hexagonal LaNi2Al3 intermetallic [P6/mmm]
functional: OFR2
density of states within about 0.4 eV of the Fermi level: 0.648 states/eV per atom